DFT results

r2SCAN+rVV10 predicts that bare Cu(100) has a vacuum work function of 4.66 eV. optB88-vdW//rev-vdW-DF2 gives the (001) surface of tetragonal zirconium trialuminide (ZrAl3) (I4/mmm, no. 139) (outer planes as cut: Al2/Zr/Al/Al2 at depths of 0.0/2.1/2.2/4.3 Å, axes: 4.0 × 4.0 × 17.3 Å) (remark: not checked against measurements) a vacuum work function of 4.43 eV. Experiment gives ZrAl3 (phase not stated) a work function of 3.31 eV (1400 K, approximate). optB88-vdW//rev-vdW-DF2 gives the (111) surface of Ni2Si (Pnma) (outer planes as cut: Ni/Ni/Ni/Ni at depths of 0.0/0.2/0.3/0.4 Å, axes: 5.0 × 3.7 × 7.0 Å) (remark: not checked against measurements) a vacuum work function of 4.99 eV. As measured, Ni2Si (Pnma) has a work function of 4.79 eV (polycrystal). RPBE//rev-vdW-DF2 predicts that the (100) surface of tetragonal copper dialuminide (CuAl2) (I4/mcm, no. 140) (outer planes as cut: Al2/Al2/Cu2/Al2 at depths of 0.0/1.1/2.1/3.0 Å, axes: 6.0 × 6.0 × 4.9 Å) (remark: not checked against measurements) has a vacuum work function of 4.30 eV. r2SCAN+rVV10//rev-vdW-DF2 predicts that the orthorhombic Rh2Si(100) surface (Pnma, no. 62) (outer planes as cut: Si/Si/Rh/Rh at depths of 0.0/0.3/0.7/1.4 Å, axes: 5.5 × 3.9 × 7.4 Å) (remark: not checked against measurements) has a vacuum work function of 4.82 eV. RPBE//rev-vdW-DF2 predicts that the (010) surface of HfSi (Pnma) (axes: 6.9 × 3.8 × 5.2 Å) (remark: not checked against measurements) has a vacuum work function of 3.50 eV. RPBE on r2SCAN+rVV10 geometries predicts that the Ru(0001) surface with a monolayer of hydrogen adsorbed at fcc hollow sites has a vacuum work function of 4.84 eV. r2SCAN+rVV10 on rescaled PBEsol geometries predicts that the (4 3 -1) surface of Ta (Im-3m) (unreconstructed, vicinal to (110)) (remark: not checked against measurements; run without spin, though a magnetic state lies lower) has a vacuum work function of 4.41 eV. DFT (PBEsol) gives the (301) surface of Ir (Fm-3m) (unreconstructed, vicinal to (100)) (remark: not checked against measurements) a vacuum work function of 5.25 eV. Experiment gives Ir (fcc, Fm-3m) a work function of 5.3 eV (polycrystal). RPBE on rescaled PBEsol geometries gives the (4 3 -1) free surface of cubic wolfram (W) (Im-3m, no. 229) (unreconstructed (110) vicinal) (remark: not checked against measurements) a vacuum work function of 4.40 eV. RPBE on rescaled PBEsol geometries predicts that the (243) surface of Rh (Fm-3m) (unreconstructed, vicinal to (111)) (remark: not checked against measurements) has a vacuum work function of 4.63 eV. In experiments on Rh (Fm-3m), the work function is 4.98 eV (thermionic). RPBE//rev-vdW-DF2 gives the (310) surface of NiSi2 (Fm-3m) (remark: not checked against measurements) a vacuum work function of 4.64 eV. When NiSi2 (Fm-3m) is measured, the work function is 5.03 eV.